Simulation summary

- SrCuO$_{2}$ (No. 123), in the unit cell of CaCuO$_{2}$: BLYP magnetic moment 0.00 μB per atom
- MgCd$_{2}$Zn$_{2}$S$_{5}$ (No. 44), +1% equibiaxial strain in (001), other strain components zero: PBEsol (remark: without LO-TO splitting) highest Γ-point phonon frequency 373 cm⁻¹
- WRuCoPt (No. 47): PET-OMat-S (machine-learned potential) Hill-averaged shear modulus G$_{H}$ 144.6 GPa, aggregate Young's modulus Y (VRH) 366.5 GPa, Poisson's ratio (Hill) 0.267, speed of sound (longitudinal, polycrystalline) 5.315 km s⁻¹, polycrystalline transverse sound velocity 2.995 km s⁻¹, Debye temperature derived from elastic moduli 412.8 K
- GaAlN$_{2}$ (No. 160), (10$\bar{1}$0) plane strained biaxially by -1%: PBEsol calculated minimum direct energy gap 2.566 eV
- TiPtPdZn (I-4m2), on the lattice of ScPtPdZn: LDA average DOS within approximately ±0.2 eV of the Fermi level 0.752 states/eV per atom, mean Fermi speed 1.970 10⁵ m/s
- GaAl$_{2}$P$_{2}$Sb (No. 119): PBEsol (remark: without LO-TO splitting) highest Γ-point phonon frequency 413 cm⁻¹
- RbK3Se2 (P-4m2, No. 115): LDA harmonic average of the effective mass of holes over crystal directions 2.268 mₑ
- In6P4AsSb (P3m1): PBEsol E$_{f}$ -0.15 eV/atom
- Be$_{2}$CdZn$_{3}$Te$_{6}$ (No. 156), sheared by +1.5% between the [1$\bar{1}$00] and [11$\bar{2}$0] axes: r2SCAN min. optical phonon freq. at Γ (imag. as negative) 25.01 cm⁻¹, mean electronic dielectric constant ε$_{∞}$ 7.478, long-wavelength index of refraction (isotropic average) 2.735
- MgZnO2 (Cmmm), -0.5% biaxial strain in the (001) plane: PBEsol+D3(BJ)+U energy relative to the unstrained structure 0.319 meV/atom, mean in-plane stress (negative in compression) -0.599 GPa
- In5Al2As4P3 (R3m): PBEsol calculated bandgap energy 0.27 eV
- Ta$_{3}$NbAsP$_{3}$ (No. 8): r2SCAN Γ-point frequency of the computational cell's topmost phonon branch 400.7 cm⁻¹, energy relative to the composition-weighted average of Nb$_{4}$AsP$_{3}$ and Ta$_{4}$AsP$_{3}$ in their Cm forms 0.562 meV/atom